Computed values

clean Cu(111) single-crystal surface, ordered monolayer of the phosphonic acid C6H7O3P (R-PO(OH)2 → RPO3* + H2, R = phenyl) by r2SCAN+rVV10 on rev-vdW-DF2 geometries (remark: not checked against measurements; a small difference, which magnifies errors) => differential reaction energy per molecule from 3.64 to 4.55 molecules/nm² (negative = favorable) -3.6 eV
low-cristobalite SiO2(101) with single (non-geminal) silanols at an areal density of 4.9 nm⁻², ordered monolayer of the silanetriol C6H8O3Si (O-H* + R-Si(OH)3 → O-Si(OH)2R* + H2O, R = phenyl) by r2SCAN+rVV10 on rev-vdW-DF2 geometries (remark: not checked against measurements; the silanes aren't cross-linked; a small difference, which magnifies errors; at one density or more, includes a rearrangement of the surface) => differential reaction energy per molecule from 2.45 to 4.90 molecules/nm² (negative = favorable) -0.8 eV